Task: estimate the PBEsol result for SrCaTiO4 (space group Cmcm) (remark: without LO-TO splitting).
Answer: maximum zone-center phonon frequency (no LO-TO splitting) 845 cm-1

Task: estimate the MACE-MPA-0 (machine-learned potential) result for CoMn3Sn4 (space group P4/mmm) (remark: doubtful: it relaxed to a cell whose proportions differ from the given one's by over 8%).
Answer: average volume per atom 18.1 Å3/atom

Q: What does HSE06 give for AsBa2Br (space group R-3m)?
A: The stiffness matrix element C33 is 35.34 GPa, the stiffness matrix element C44 is 14.08 GPa, the polycrystalline Poisson's ratio ν (Hill average) is 0.261, the longitudinal acoustic velocity (polycrystalline average) is 3.147 km s⁻¹, the isotropic aggregate V_S is 1.789 km s⁻¹ and the Debye temperature derived from elastic moduli is 174.6 K.

Task: estimate the rev-vdW-DF2 result for PtS4Zr (space group P2/m) (under biaxial strain of -1% in the (100) plane).
Answer: hole effective mass m_h* harmonically averaged over directions 0.576 mₑ, E_strain 1.901 meV atom⁻¹ and average in-plane stress (tensile positive) -1.432 GPa

Task: estimate the PBEsol+D3(BJ) result for Al3Ba2Cd4Mg (space group P-4m2) (remark: doubtful: it includes the strain energy of another functional's geometry).
Answer: formation enthalpy -0.18 eV per atom

Q: What does r2SCAN give for Mg3Pt2Sn4 (space group C2/m)?
A: The average volume per atom is 20.9 Å3/atom.

Q: What does PET-MAD-S 1.6 (machine-learned potential) give for Ga3SbSe4Te2 (space group Cm) (+0.8% uniaxial strain parallel to [100])?
A: The E_strain is 0.267 meV atom⁻¹ and the longitudinal stress in uniaxial tension (+) or compression (−) is 0.355 GPa.

Q: What does B3PW91 give for Rb2K2CdBi2 (space group R-3m)?
A: The calculated E_g is 1.26 eV.

Task: estimate the r2SCAN+D3(BJ) result for CuGaTe2 (space group Pm) (+0.8% biaxial strain in the (001) plane).
Answer: length of lattice vector a 4.182 Å, lattice parameter b 4.153 Å, c lattice constant 6.022 Å, crystallographic density D_x 6.171 g/cm³, mean nearest-neighbour distance 2.637 Å and shortest Ga–neighbor distance in the first coordination shell 2.632 Å
Measurements on unstrained CuGaTe2 (chalcopyrite, I-42d) find a density of 5.99 g/cm³.

Task: estimate the PBEsol+SOC result for O6S2TeY6 (space group P-31m).
Answer: hole effective mass m_h* harmonically averaged over directions 0.625 mₑ

Q: What does r2SCAN give for Cs2NiF5 (space group P4/mmm)?
A: The Hill shear modulus is 15.23 GPa, the VRH-averaged elastic modulus E is 38.31 GPa, the maximum local spin moment is 0.837 Bohr magnetons, the polycrystalline Poisson's ratio ν (Hill average) is 0.258, the longitudinal acoustic velocity (polycrystalline average) is 3.342 km s⁻¹ and the isotropic aggregate V_S is 1.909 km s⁻¹.

Q: What does HSE06 give for AlCr4CuSe8 (space group F-43m) (+2% uniaxial strain parallel to [110])?
A: The maximum local spin moment is 3.203 Bohr magnetons.